r2SCAN+rVV10 run on orthorhombic C3H7CdCl2NO2 (space group No. 33) finished: hole mass (along c) = 0.84 m_e, hole mass (along a) = 2.9 m_e
r2SCAN+rVV10 run on tetragonal K2TiBr2Cl4 (space group No. 139) finished: hole mass (in the ab plane) = 2.5 m_e, hole mass (along c) = 0.83 m_e